CoMn3O8 (cobalt manganese oxide) (P63mc) by r2SCAN+U -> theoretical E_gap 1.0 eV
Co3(C2O4)(SeO3)2 (C2/m) by r2SCAN+U -> linear pressure coefficient of E_g -100 meV/GPa, theoretical band gap volume deformation potential 6.76 eV, theoretical volume deformation potential of the minimum direct band gap 6.72 eV, volume dependence of the magnetic moment, ∂ln m/∂ln V 0.03, modulus of hydrostatic compression 67.3 GPa
RbGdCl4 (P2/c) by r2SCAN+rVV10 -> gap to the next-higher conduction band in the same spin channel 0.01 eV, m_h 3.9 m_0, m_dh* 3.5 m_0, 300 K effective density of valence-band states N_V 1.6e+20 cm⁻³, ΔE to next VB (same spin) 0.04 eV
C14H14O2 (P-1) by r2SCAN with spin–orbit coupling -> valence-band spin splitting Δ_v 0.00 meV, valence-band spin-splitting strength α_v 0.00 eV Å, conduction band spin-splitting energy 0.00 meV, conduction-band spin-splitting coefficient α 0.00 eV Å
CsNa2SbO4 (I-42m) by DFT-r2SCAN -> abs(C_Q) for Na 4.04 MHz, highest ν_NQR(Na) 2.02 MHz, electric field gradient V_zz at Sb -1.96 ×10²¹ V/m², electric field gradient asymmetry η at the antimony nucleus 0.00, abs(C_Q) for Sb 25.7 MHz, highest ν_NQR(Sb) 7.71 MHz
BaAgSeI (R-3m) by DFT-HSE06 -> theoretical minimum direct band gap 2.42 eV, theoretical band gap including spin-orbit coupling 2.29 eV, theoretical E_g^dir (with SOC) 2.29 eV
LaGa4 intermetallic (Imma) by DFT-r2SCAN -> shear modulus G 36.6 GPa, Young's modulus of elasticity 93.2 GPa, negative ratio of transverse to axial strain 0.27, density ρ 6.73 g/cm^3, modulus of hydrostatic compression 68.4 GPa, A_U 0.33
Ti5MoPt2 intermetallic (I4/mmm) by DFT-r2SCAN -> density of states at the Fermi level with spin-orbit coupling 0.62 per eV per atom
CaAg2 intermetallic (Fd-3m) by DFT-r2SCAN -> reflectance at 450 nm 64 %, reflectance at 550 nm 82 %, reflectance at 633 nm 86 %, reflectance at 650 nm 86 %
Cu3Sc2(SeO3)6 (P21/c) by DFT-r2SCAN -> DOS effective mass m_d* of the conduction band 13 m_0, effective density of states for electrons at T = 300 K 1.1e+21 cm⁻³, gap to the next-higher conduction band in the same spin channel 0.00 eV, m_h 23 m_0, m_dh* 11 m_0, 300 K effective density of valence-band states N_V 9.6e+20 cm⁻³
ErNiB4 (erbium nickel boride) (I4/mmm) by DFT-r2SCAN -> C_abs/V of a small sphere in water (400–700 nm) 18 μm²/μm³, C_abs/V of a small sphere in water (700–1350 nm) 6.2 μm²/μm³
YBiRu2O7 (yttrium bismuth ruthenium oxide) (Imma) by DFT-r2SCAN -> enthalpy of formation -1.8 eV atom⁻¹